* Hf3N4Ti (space group C2/m, No. 12), (010) biaxial strain, ε = -0.75%: DFT (PBEsol) average DOS within approximately ±0.2 eV of the Fermi level 0.367 states/eV per atom
* N2NbZr (space group P4/mmm, No. 123): r2SCAN meta-GGA average DOS within approximately ±0.2 eV of the Fermi level 0.448 states/eV per atom, Fermi-surface average of vF 8.123 10⁵ m/s
* HfMoN4W2 (space group P-3m1, No. 164), (11-20) biaxial strain, ε = +1.2%: DFT (PBEsol) average DOS within approximately ±0.2 eV of the Fermi level 0.357 states/eV per atom, strain energy 6.620 meV per atom, average of the two in-plane principal stresses (tension taken as positive) 8.682 GPa
* HfS4Sn (space group Cmmm, No. 65), at a pressure of 1.5 GPa: DFT (PBEsol) average DOS within approximately ±0.2 eV of the Fermi level 0.102 states/eV per atom
* S4TaW (space group P-6m2, No. 187): DFT (PBE) average DOS within approximately ±0.2 eV of the Fermi level 0.387 states/eV per atom
* CdSb2Zn2 (space group P-3m1, No. 164): DFT (PBE) average DOS within approximately ±0.2 eV of the Fermi level 0.272 states/eV per atom, Drude plasma energy ħω_p averaged over directions 4.453 eV, intraband plasma energy for polarisation parallel to the basal plane 4.670 eV, c-axis Drude plasma frequency 3.984 eV, ⟨ρλ⟩ (orientational average) 21.77 10⁻¹⁶ Ω m², ρ0λ within the basal plane 19.84 10⁻¹⁶ Ω m²
* Bi2HgSi (space group P3m1, No. 156), at a pressure of 4.5 GPa: DFT (PBE) average DOS within approximately ±0.2 eV of the Fermi level 0.495 states/eV per atom, Fermi-surface average of vF 5.023 10⁵ m/s
* As2Pd2Sr (space group P4/nmm, No. 129): DFT (PBE) average DOS within approximately ±0.2 eV of the Fermi level 0.525 states/eV per atom